Calculated properties

P63/mcm Ti5Si3(10-10) on R-3c InF3(10-14) by r²SCAN+rVV10 => shortest distance across 1.99 Å, interface dipole -3.31 eV
tetragonal PdHg(101) grown on orthorhombic P2O5(100) by r²SCAN+rVV10 => shortest distance across 2.49 Å, interface dipole 0.193 eV